DFT results

* Cr in Im-3m, (310) surface: r²SCAN work function 3.7 eV [experimental value: Cr (bcc, Im-3m): work function 4.58 eV (photoelectric)]